Calculated properties

HSE03 gives SnPbGe2Se4 (space group P4/mmm) (remark: doubtful: it includes the strain energy of another functional's geometry) an alloy formation enthalpy from the Pm-3m parent compounds SnPb3Se4 and SnGe3Se4 of 38.26 meV/atom.